Calculated properties

NbSiC2 (space group R3m) was studied in DFT (r2SCAN), where its mean atomic volume equals 12.3 Å³/atom.
Within DFT (PBEsol), the (100) InNi2Sb surface (space group Pmn21, #31) (film thickness 7.6 Å) is found to have a work function φ of 4.54 eV.
the (010) TaCrO4 surface (space group Cmmm, #65) (film thickness 9.8 Å) was studied in DFT (PBEsol), where its density of states within about 0.2 eV of the Fermi energy equals 0.178 states/eV per atom and its spin polarization near EF equals 99.89 %.
the (0001) hcp Cs surface (film thickness 8.8 Å) was studied in DFT (PBEsol), where its density of states within about 0.2 eV of the Fermi energy equals 1.197 states/eV per atom.
the (100) Co2CeSi2 surface (space group I4/mmm, #139) (film thickness 3.9 Å) was studied in DFT (PBE) (remark: doubtful), where its density of states within about 0.2 eV of the Fermi energy equals 0.533 states/eV per atom.
Within HSE06@PBE, an isolated sheet of In4Se3S (space group Cm, #8) (1 monolayer) (remark: doubtful) is found to have a CBM depth below vacuum of 4.05 eV.
A (001) film of HfO2 (about 13 Å thick, with Se for the outermost O) was studied in HSE06@PBE, where its theoretical VBM–CBM gap equals 3.36 eV.
Within DFT-LDA, Ni2CoSi6 (space group Immm, #71) is found to have a unit-cell parameter a of 3.759 Å, a lattice parameter b of 5.321 Å, a c-axis lattice parameter of 11.26 Å, a density of 5.084 g/cm3, an average nearest-neighbor distance of 2.290 Å and a shortest interatomic distance of 2.283 Å.